Computed values

| Formula | Symmetry | System | Method | Remark | Result | expt. |
|---|---|---|---|---|---|---|
| In4Ga2P3As3 | Cm | -1.5% biaxial strain in the (001) plane, other dimensions held | PBE | doubtful: the gap is so narrow that the bands may be crossed or inverted | calculated smallest valence-to-conduction band gap at the same k-point 0.120 eV | - |
| Zr3Sn3N8 | No. 146 | - | PBEsol | doubtful: it includes the strain energy of another functional's geometry | formation energy per atom -0.60 eV per atom | - |
| Ta2Si3C5 | No. 119 | -0.8% biaxial strain in the (001) plane | PBEsol | - | unit-cell parameter a 3.161 Å; unit cell dimension c 23.53 Å; crystal density 7.151 g/cc; average nearest-neighbor distance 1.938 Å; shortest Ta–neighbor distance in the first coordination shell 2.059 Å; distance from Ta to its farthest first-shell neighbor 2.074 Å | - |
| hcp Ni | P63/mmc | - | PBE | without LO-TO splitting | highest Γ-point phonon frequency 283 cm-1 | - |
| V2N | I41/amd | - | PBE | doubtful: it includes the strain energy of another functional's geometry | formation energy per atom -0.83 eV per atom | V2N (P-31m): formation enthalpy = -264.5 kJ/mol (298 K) |
| CaCr2F8 | No. 97 | - | PBE+U | - | magnetic moment 0.55 Bohr magnetons per atom | - |
| PtZnSeTe | No. 123 | -1.2% uniaxial strain along [110] | PBEsol | - | volume per atom 19.7 Å^3/atom | - |
| Sn2HfTe4Se2 | - | isolated sheet, on the lattice of Sn2GeTe4Se2 | r2SCAN | - | density of states within about 0.2 eV of the Fermi energy 0.272 states/eV per atom | - |
| CuFeSeTe | No. 25 | - | rev-vdW-DF2 | - | distance from Se to its farthest first-shell neighbor 2.424 Å | - |
| Ba2RuNbO6 | No. 123 | - | r2SCAN | - | magnetic moment 0.12 Bohr magnetons per atom | - |
| HfFe6Ge6 | P6/mmm | spins ferromagnetic | r²SCAN+rVV10 | doubtful: it includes the strain energy of another functional's geometry | formation energy per atom -0.17 eV per atom | - |
| Ag2Cu3NiSn2 | No. 6 | +3% biaxial strain in the (100) plane, other dimensions held | PBE | - | density of states within about 0.2 eV of the Fermi energy 0.399 states/eV per atom; mean in-plane normal stress in the tension-positive convention 5.440 GPa | - |
| BaCaTi2O6 | No. 99 | +1% biaxial strain in the (001) plane | rigid-ion Morse (force field) | doubtful: it relaxed to a cell whose proportions differ from the given one's by over 8% | E_strain 1.850 meV atom⁻¹; mean in-plane normal stress in the tension-positive convention 2.418 GPa | - |
| CsPbFBr2 | P4/mmm | - | LDA | - | formation energy per atom -1.89 eV per atom | - |
| rock-salt titanium(III) nitride | - | - | PBEsol | - | B0 301 GPa | bulk modulus = 325 GPa (cubic) |
| CaPbZr2O6 | No. 25 | - | r2SCAN | doubtful: it includes the strain energy of another functional's geometry | formation energy per atom -3.13 eV per atom | - |